Simulation summary

Crystal & Functional & Remark & log10 of the forward reaction rate per site in s⁻¹ at unit coverages and 200 °C & log10 of the forward reaction rate per site in s⁻¹ at unit coverages and 300 °C & log10 of the forward reaction rate per site in s⁻¹ at unit coverages and 400 °C & log10 of the reverse rate coefficient in s⁻¹ per surface site at 300 °C, for unit coverages of the reacting species \\
\hline
reaction Ta(N(CH3)2)5* + H* → Ta(N(CH3)2)4* + HN(CH3)2* on Si-terminated TaSi2(10-12) & harmonic transition-state theory on optB88-vdW//rev-vdW-DF2 & the same calculation in rev-vdW-DF2 missed its lab check on barriers; the saddle is only one stage's, and another may be higher; DFT didn't follow the whole path & 6.3 & 7.4 & 8.1 & -0.2 \\
the reaction H2* + Br* → HBr* + H* on Si-terminated C49-TiSi2(021) (axes a < c < b) & harmonic transition-state theory on optB88-vdW//rev-vdW-DF2 & the same calculation in rev-vdW-DF2 missed its lab check on barriers & -5.3 & -2.8 & -1.0 & 8.6 \\